The (100) surface of YTi2Rh2 in I4/mmm (4.2 Å film) was studied in PBEsol, where its work function equals 3.9 eV.

Within PET-OMat-S (machine-learned potential), Hg1 Sb2 in I4_1/amd is found to have a volume of 28 Å3/atom.

The (100) surface of Ca1 Co2 P2 in P4/nmm (thickness t = 3.8 Å) was studied in PBEsol+SOC, where its mean density of states in a window of roughly ±0.2 eV centred on E_F equals 0.834 states/eV per atom, its largest single-site spin moment (m_max) equals 0.945 μB and its largest magnitude of the atomic orbital moment μ_L equals 0.087 μB.

Within HSEsol, the (110) surface of Al4 Au1 Sc5 in P4/mmm (thickness t = 4.8 Å) is found to have a mean density of states in a window of roughly ±0.2 eV centred on E_F of 0.635 states/eV per atom.

Neutral antisite Al on the As sublattice (site 7 of 7) in Al5 As7 In3 P1 in Cm (48-atom supercell) was studied in vdW-DF2 (remark: doubtful: the moment doesn't fit the electron count, so bands are partly filled on this k-mesh), where its total spin moment per cell equals 1.554 μB and its largest single-site spin moment (m_max) equals 0.115 μB.

The (11-20) surface of HfZrCS in R3m (10.1 Å film) was studied in HSE06, where its work function equals 3.4 eV.

Within HSE06, neutral antisite Cd on the Cl sublattice in Cd1 Cl6 Cs1 Sc1 in P312 (vs. pure elements, 27 atoms/cell) is found to have an E_form of 4.3 eV.

Sr4Sb2N in I4/mmm was studied in PET-OMat-S (machine-learned potential), where its VRH shear modulus G equals 18.66 GPa, its E_Hill equals 48.19 GPa, its C11 equals 61.17 GPa, its C12 equals 26.87 GPa, its C13 equals 25.46 GPa and its C33 equals 68.10 GPa.

Within HSE12, a (100) surface slab of Au1 Ba1 Bi2 Pt1 (slab thickness of about 10 Å, indexed in the ordered cell, Bi atoms nearest the surface replaced with Sb) is found to have a mean density of states in a window of roughly ±0.2 eV centred on E_F of 0.298 states/eV per atom.

Within PBEsol, Sn on the As site in As2 Ba1 Ru1 Ta1 in I-4m2 (1-in-10 replacement) is found to have a mean density of states in a window of roughly ±0.4 eV centred on E_F of 0.533 states/eV per atom.

The (0001) surface of Bi2 N1 Ti6 in P-3m1 (thickness t = 19.2 Å) was studied in r2SCAN+rVV10+SOC, where its work function equals 4.0 eV.

Within LDA, Ba1 Fe2 Si2 in I4/mmm is found to have a mean density of states in a window of roughly ±0.2 eV centred on E_F of 0.767 states/eV per atom.

Sc on the Zn site in Cu2 S4 Sn1 Zn1 in I-4 (1-in-4 replacement) was studied in HSE06, where its computed largest spacing between adjacent energy levels near the Fermi level equals 1.185 eV and its computed HOMO-LUMO gap equals 0.000 eV.

Zn7HgSe2Te4S2 in P1 was studied in PBEsol, where its average distance from Hg to its 4 nearest neighbors equals 2.657 Å.

Within HSE06, the (100) surface of Au1 Co1 Cu4 Sn6 in C2/m (thickness t = 18.7 Å) is found to have a work function of 4.5 eV.

Ag2 Al1 Ga1 Se6 Zn2 in P1 was studied in r2SCAN, where its transverse sound velocity v_t of the polycrystalline aggregate equals 2.036 km s⁻¹ and its Debye temperature from elastic constants equals 235.6 K.

Within PBEsol, Cr on the Mo site in C2 Mo1 Si1 in P-4m2 (12.5% Cr-doped) is found to have a unit-cell parameter a of 3.115 Å, a lattice parameter c of 4.743 Å, an average distance from the impurity site to the 4 nearest atoms of 1.963 Å and a ΔV/V (per-atom volumes) of -0.985 %.

Sc substituting for Zr (next to 6 S) in Hf3Zr2S6Se4 in P3m1 (1 in 6) was studied in DD-RSH-CAM (remark: doubtful), where its computed largest spacing between adjacent energy levels near the Fermi level equals 0.852 eV, its total spin moment per cell equals 0.500 μB and its largest single-site spin moment (m_max) equals 0.068 μB.

The (11-20) surface of O6 Os1 Ru1 Sr1 in P312 (thickness t = 5.3 Å) was studied in PBEsol, where its electron affinity (EA) equals 3.7 eV.

Within HSE06, the (110) surface of Cd2 S1 Se1 in I4_1/amd (thickness t = 7.8 Å) (remark: doubtful: this k-mesh is coarse for a metal) is found to have an electron affinity (EA) of 4.6 eV.

Within HSE06, the (100) surface of O8 Ti1 Zr3 in Cmmm (thickness t = 10.1 Å) is found to have a computed direct band gap of 4.003 eV.

The (100) surface of O1 P1 Rh1 Y1 in P4/nmm (thickness t = 7.8 Å) was studied in PBEsol+DMFT, where its computed energy band gap equals 0.0 eV.

Within HSE12, the (110) surface of Br2 Fr5 I3 in C2/m (thickness t = 10.1 Å) is found to have a computed energy band gap of 4.5 eV.

Within r2SCAN+D3(BJ)-ATM+SOC, a neutral Cu monovacancy (site 1 of 7) in Cu14 Ge1 Zn1 in Amm2 (48-atom supercell) is found to have a mean density of states in a window of roughly ±0.4 eV centred on E_F of 0.302 states/eV per atom.